Task: estimate the HISS result for substitutional Zr on an Al site near the amorphous ZrO₂/amorphous Al₂O₃ interface (1.0 Å from interface 1 in a-Al₂O₃, coordinated by 5 O) (remark: one site in one model; a metastable level in HSE06; the glass itself may hold the carrier; the same calculation in HSE06 missed its lab check).
Answer: (+1/0) charge transition level above the VBM of amorphous ZrO₂ 5.46 eV

Q: What does optB86b-vdW on r2SCAN geometries give for vacancy-assisted Si migration in vanadium mononitride (VN) (No. 187) (substitutional on the V site, paired with a V vacancy, chemical potentials limited by the elemental phases or spontaneous vacancy formation, competing compounds neglected) (remark: the same calculation in r2SCAN missed its lab check; a structure wasn't relaxed in its final electronic state; diffusion in real samples may be far faster)?
A: The E_a for diffusion, equilibrium c_v, V-rich is 6.76 eV and the E_a for diffusion, equilibrium c_v, N-rich is 4.02 eV.

Q: What does LAK on r2SCAN geometries give for a metal with a share of the trapped electrons at an O vacancy holding one H (charge -1; with two electrons trapped on metals) in amorphous In-Ga-Zn oxide (In:Ga:Zn = 10:1:1) (remark: such values missed their lab check, which had only other elements; a learned potential made the glass; most sites may ionize in a larger cell; some sites aren't minima in HSE06; some sites include a lasting rearrangement of the glass; most sites are probably less stable than at charge +1)?
A: The average magnitude of C_Q = e²qQ/h for ¹¹⁵In over the 20 sites with In–O coordination number 4 is 234 MHz.

Task: estimate the r2SCAN result for cadmium selenide (CdSe) (No. 186) (wurtzite-type, stretched along [21̄1̄0] with transverse and shear stresses relaxed to zero).
Answer: elastic modulus E in the small-strain limit 43 GPa

Q: What does ωB97M-V/C-PCM//B3LYP-D4 give for the aqueous cleavage of the Zr-N bond of ZrF3-NH2 (a cluster model of the oxidised surface of a nitride of Zr) by HF (3 further explicit waters, etchant at 1 mol/L, a path on which the metal first binds the new group) (remark: this method missed its lab check; includes the metal's uptake of water; the metal may hold too few waters)?
A: The G_rel of the reactant complex (RC) at 25 °C, with the infinitely separated reactants set to zero is -166.2 kJ/mol, the relative Gibbs energy of TS1 (Zr-F bond forming and H transfer, 25 °C, separated reactants taken as zero) is -120.2 kJ/mol, the relative free energy of the pre-cleavage intermediate carrying a new non-aqua ligand on the metal (25 °C, sum of isolated reactants set to zero) is -206.1 kJ/mol, the relative free energy of TS2 at 25 °C (Zr-N cleavage, separated reactants taken as zero) is -168.8 kJ/mol and the Gibbs free energy of the product complex relative to the separated reactants at 25 °C is -219.1 kJ/mol.

Q: What does RPBE-D3//r2SCAN+rVV10 give for dicobalt hexacarbonyl tert-butylacetylene adsorbed on bare GaN(10-10) (coverage 0.55 per nm², intact) (remark: not checked against measurements; at best metastable, as a reacted form is lower in r2SCAN+rVV10)?
A: The ΔE_ads (negative means binding) is -3.20 eV.

Q: What does HSE06 give for Mg replacing Ge in alpha-quartz germanium oxide (No. 152) (charge +1, spin 3/2, about C2 symmetry, nucleus: Mg with 4 O at 1.90 to 1.97 Å, part of the defect, 1.97 Å from the atom with the most spin) (remark: a lower, rearranged state exists; the ground state is unsure; the isotropic part lacks core polarization)?
A: The A_iso(²⁵Mg) is 4.54 MHz and the b(²⁵Mg) = (A∥ − a)/2 is -0.06 MHz.

Q: What does r2SCAN give for the complex formed by Si replacing Zr and the Zr vacancy in monoclinic zirconium oxide (charge -4, C1 symmetry, atom: the defect's Si, with 4 O and 1 Zr as neighbours)?
A: The on-site force constant along the stiffest axis (all other atoms fixed) is 59.9 eV/Å², the intermediate principal value of the onsite force-constant tensor Φ_ii (all other atoms clamped) is 46.6 eV/Å² and the self-force constant along the softest principal axis with the rest of the lattice frozen is 27.4 eV/Å².

Q: What does rev-vdW-DF2 give for an ordered monolayer of the thiol C12H23F3S (R-SH → RS* + ½ H2, R = 12,12,12-trifluorododecyl) on pristine Ni(111) (molecular coverage 3.21 nm⁻², 1 per periodic cell) (remark: this kind of calculation missed its lab check)?
A: The coating thickness t (highest atom of the surface before coating to highest atom of the monolayer, H ignored) is 11.7 Å.

Task: estimate the RPBE result for Mg diffusion along the Σ17 (410)[001] symmetric tilt grain boundary in fcc Cu (remark: the same calculation in r2SCAN missed its lab check).
Answer: substitutional magnesium energy relative to the most stable magnesium state there 0.00 eV, substitutional magnesium–copper vacancy pair energy relative to the most stable magnesium state there 0.37 eV and Mg interstitial(cy) energy relative to the Mg ground-state configuration there 0.31 eV

Q: What does r2SCAN + T-matrix and Boltzmann transport give for interstitial Co in zinc-blende BP (F-43m) (charge +1, 2 unpaired electrons, no free-carrier scattering) (remark: this method missed its lab check on dopants that give free carriers; leaves out scattering by the defect's spin or reorientation)?
A: The defect concentration for a 10% reduction in lattice thermal conductivity at 300 K is 2e+18 cm⁻³ and the defect concentration for a 50% reduction in lattice thermal conductivity at 300 K is 4.5e+19 cm⁻³.

Task: estimate the LAK on r2SCAN geometries result for a Ga atom (bonded to 4 O; 2.29 Å from the defect) at interstitial H (charge -1; as H on metal; nearest metals Ga at 1.6 Å, Ga at 2.3 Å, Ga at 2.6 Å, Ga at 3.0 Å and Ga at 3.2 Å) in non-crystalline Ga-Zn oxide of metal composition Ga:Zn = 5:1 (remark: such values missed their lab check; a learned potential made the glass; usually not the lowest form at this charge).
Answer: NQCC C_Q for Ga-71 -13.0 MHz